orthorhombic SrMgAg₂ in Pnma, #62 by r²SCAN => mean atomic volume 25 Å³/atom
C222₁ Y₃TaO₇ (010) on Fd3̄m Si (100), fit 2 by r2SCAN+rVV10 => interfacial work of separation 1.20 J/m², minimum atom–atom distance between film and substrate 1.67 Å, interface dipole potential -1.34 eV
Pm-3n Nb3Ge(110) on R-3m Sr3P2O8(01-12) by r2SCAN+rVV10 => minimum atom–atom distance between film and substrate 2.09 Å, interface dipole potential 1.54 eV
R3̄ Zn₂SiO₄ (123̄1̄) on R3̄m Sb₂Te₃ (0001), fit 2 by r2SCAN+rVV10 => interfacial work of separation 0.450 J/m², minimum atom–atom distance between film and substrate 2.56 Å, interface dipole potential 1.04 eV
P4₂/nmc ZrO₂ (001) on R3̄m NaHF₂ (011̄2), fit 2 by r2SCAN+rVV10 => interfacial work of separation 0.567 J/m², minimum atom–atom distance between film and substrate 2.20 Å, interface dipole potential 1.68 eV
P4̄3m Cu₃VS₄ (100) covered by I4₁/a BaMoO₄ (001), fit 2 by r2SCAN+rVV10 with HSE06 band edges => valence-band edge of BaMoO₄ above that of Cu₃VS₄ -2.89 eV, conduction-band edge of BaMoO₄ above that of Cu₃VS₄ 0.635 eV
Pnma La₂TiO₅ (001) on F4̄3m ZnSe (110) by r2SCAN+rVV10 => interfacial work of separation 1.14 J/m², minimum atom–atom distance between film and substrate 1.92 Å, interface dipole potential -1.86 eV
L12 Cu3Al in Pm-3m by r²SCAN => crystal density 7.48 g/cm³, E_hull (compound itself excluded from the hull) 11 meV/atom, cohesive energy 4.01 eV per atom, DOS(EF) 0.28 per eV per atom